Simulation summary

Compound & Symmetry & Case & Method & Remark & Result \\
\hline
HfO$_6$TiV & No. 156 & pressurized to 5 GPa & PBEsol+U & - & density of states within about 0.2 eV of the Fermi energy 0.251 states/eV per atom; DOS spin polarization near E$_F$ 99.98 %; maximum atom-resolved spin moment 1.103 μ_B \\
CNTa$_2$W$_2$ & No. 10 & uniaxially strained by +0.75% along [100] & PBEsol & - & density of states within about 0.2 eV of the Fermi energy 0.443 states/eV per atom; strain-induced change in total energy 0.656 meV atom⁻¹; uniaxial stress (tension positive) 2.173 GPa \\
C$_2$CrNTi$_2$ & No. 107 & - & WC & - & density of states within about 0.2 eV of the Fermi energy 0.485 states/eV per atom; DOS spin polarization near E$_F$ 28.84 %; maximum atom-resolved spin moment 1.498 μ_B \\
N$_4$Nb$_2$TaV & No. 160 & pressurized to 4.5 GPa & PBE & - & density of states within about 0.2 eV of the Fermi energy 0.596 states/eV per atom \\
N$_3$TiZr$_2$ & No. 164 & -1.5% (0001) biaxial strain & RPBE & - & density of states within about 0.2 eV of the Fermi energy 0.336 states/eV per atom \\
T′-La2CuO4 & I4/mmm & +1.5% uniaxial strain along [100] & PBE+D3 & doubtful & density of states within about 0.2 eV of the Fermi energy 0.140 states/eV per atom \\
AlIn & No. 166 & - & WC & - & density of states within about 0.2 eV of the Fermi energy 0.431 states/eV per atom; average v$_F$ 13.71 10⁵ m/s \\
SrNi2As2 & I4/mmm & - & PBE & - & density of states within about 0.2 eV of the Fermi energy 0.615 states/eV per atom \\
NiSbTe$_4$ & No. 10 & - & LDA & - & density of states within about 0.2 eV of the Fermi energy 0.592 states/eV per atom \\
GeSi$_3$V$_2$ & No. 38 & keeping the W$_2$Si$_3$Ge lattice & PBEsol & - & density of states within about 0.2 eV of the Fermi energy 0.449 states/eV per atom \\
Pd2RuNiGe2 & P-6m2 & - & PBEsol & - & density of states within about 0.2 eV of the Fermi energy 0.557 states/eV per atom \\
GeSi3C & C2/m & - & PBE & doubtful & density of states within about 0.2 eV of the Fermi energy 0.079 states/eV per atom \\
Cs2TlMnF6 & Fm-3m & - & MS2 & - & density of states within about 0.2 eV of the Fermi energy 0.343 states/eV per atom; DOS spin polarization near E$_F$ 100 %; maximum atom-resolved spin moment 3.701 μ_B \\
PdAl4 & Ccce & - & PBEsol & doubtful & density of states within about 0.2 eV of the Fermi energy 0.369 states/eV per atom \\
S$_4$SnTa & - & 2D form & PBEsol & - & density of states within about 0.2 eV of the Fermi energy 0.418 states/eV per atom \\
Mo$_3$NbTaTi & No. 35 & shear strain of +1.5% between the [001] and [010] directions & r2SCAN & - & density of states within about 0.2 eV of the Fermi energy 0.917 states/eV per atom; strain-induced change in total energy 0.955 meV atom⁻¹; τ 1.250 GPa \\